Calculated properties

Within r²SCAN+rVV10, a free-standing (001) film of 6 cation layers cut from tetragonal (P42/nmc) ZrO2 (indexed on a 3.6 × 3.6 × 5.2 Å cell, with 1 × (O added as a peroxide) on each face per 26 Å² cell) (remark: the same calculation in HSE06 missed its lab check; the k-mesh can miss a band edge) is found to have an ionisation energy (from the bulk band edge, mean of both faces) of 8.19 eV. Within one-shot HSE06 on r²SCAN+rVV10 orbitals and geometries, a freestanding HfO₂ membrane with (111) faces and 5 cation layers, derived from the polar oIII polymorph (Pca2_1) (biaxially strained by -1.5%, bare surfaces, polar axis [001]) (remark: not checked against measurements; the k-mesh can miss a band edge) is found to have an ionisation energy (polarization's positive face) of 5.71 eV, an ionisation energy (polarization's negative face) of 8.16 eV, an electron affinity (polarization's positive face) of 1.69 eV, an electron affinity (polarization's negative face) of 4.14 eV and a calculated band gap (counting any surface states) of 4.0 eV. a free-standing (-111) film of 6 cation layers cut from monoclinic (P21/c) Hf0.5Zr0.5O2 (Hf and Zr in alternate planes, bare, doped with 2 N for O and 1 O vacancy per 44 Å² cell, dopants in the second cation layer) was studied in r²SCAN+rVV10 (remark: not checked against measurements; includes a move of the O vacancy to the surface; the k-mesh can miss a band edge), where its ionisation energy (face near the dopants) equals 6.25 eV, its ionisation energy (far face) equals 6.82 eV, its electron affinity (face near the dopants) equals 2.34 eV, its electron affinity (far face) equals 2.91 eV and its calculated band gap (counting any surface states) equals 3.9 eV.